bare anatase TiO2(101), surface Ti atom (bonded to 5 O, and to N of the adsorbate; 0.7 Å below the adsorbate-free surface's top heavy atom) beside intact adsorbed HNMe2, coverage 0.86 per nm²; r²SCAN ΔSCF on r²SCAN+rVV10 geometries (remark: its calibration, in a metal, may not carry over; less sure for a transition metal in a compound); Ti 2p3/2 BE (vs. E_vac of the adsorbate-free surface, one-point calibration to experiment) 463.33 eV
bare TiN(100), surface Ti atom (bonded to 5 N, and to Cl of the adsorbate; 0.1 Å below the adsorbate-free surface's top heavy atom; one of 2 alike) beside the adsorbed product of the step BCl3 → BCl2* + Cl*, coverage 0.86 per nm²; r²SCAN ΔSCF on r²SCAN+rVV10 geometries (remark: its lab check passed, but had no case like this; its calibration, in a metal, may not carry over; the product may have lower forms); Ti 2p3/2 core-level binding energy (CLBE, Fermi-level reference, aligned to one measured peak) 454.81 eV
α-cristobalite SiO2(101) surface with 2.4 OSi(CH3)3 and 2.4 OH groups per nm², Ti atom (bonded to 4 Br, and to O of the surface) of intact adsorbed TiBr4, adsorbate coverage of 0.61 per nm²; HSE06 ΔSCF on r²SCAN+rVV10 geometries (remark: its lab check passed, but had no case like this; one of several forms of this termination; its calibration, in a metal, may not carry over; less sure, as electrons probably drifted into a level that the hole pulls down; less sure for a transition metal in a compound); Ti 2p3/2 BE (vs. E_vac of the adsorbate-free surface, one-point calibration to experiment) 462.67 eV
clean (001) face of TiSi2 in the C54 structure, surface Ti atom (bonded to 8 Si, and to S of the adsorbate; 0.1 Å below the adsorbate-free surface's top heavy atom) beside reacted SF4 (split into S (on Si and Ti), 3 × F (on Ti) and F (on Si and Ti)), adsorbate coverage of 0.64 per nm²; PBEsol ΔSCF on r²SCAN+rVV10 geometries (remark: its lab check passed, but had no case like this; the thin slab distorts; the surface is metastable, as it has a lower form; its calibration, in a metal, may not carry over; other products may be lower); Ti 2p3/2 core-level binding energy (CLBE, Fermi-level reference, aligned to one measured peak) 453.77 eV
bare Ti(0001), surface Ti atom (bonded to H and 9 Ti, and to N of the adsorbate; 0.1 Å above the adsorbate-free surface's top heavy atom) beside the adsorbed product of the step N2H4 → NHNH2* + H* (N2H4 dissociates at a bond to H), coverage 0.84 per nm²; PBEsol ΔSCF on r²SCAN+rVV10 geometries (remark: its lab check passed, but had no case like this; the product may have lower forms); Ti 2p3/2 core-level binding energy (CLBE, Fermi-level reference, aligned to one measured peak) 453.84 eV; Ti 2p3/2 chemical shift referenced to the substrate's own Ti 2p3/2 line 0.10 eV
hydroxylated monoclinic ZrO2(-111) surface (4.5 bridging OH/nm²), Ti atom (in C6H18N3Ti; bonded to 3 N, and to 2 O of the surface) of the adsorbed product of the step O-H* + Ti(NMe2)4 → O-Ti(NMe2)3* + HNMe2, adsorbate coverage of 0.75 per nm²; HSE06 ΔSCF on r²SCAN+rVV10 geometries (remark: its lab check passed, but had no case like this; its calibration, in a metal, may not carry over; the product may have lower forms; less sure for a transition metal in a compound); Ti 2p3/2 BE (vs. E_vac of the adsorbate-free surface, one-point calibration to experiment) 460.80 eV